According to optB88-vdW, TiSnTaS$_{6}$ [P3m1] (ε_[11$\bar{2}$0] = -0.5%, uniaxial) has a V/N of 21 Å³/atom.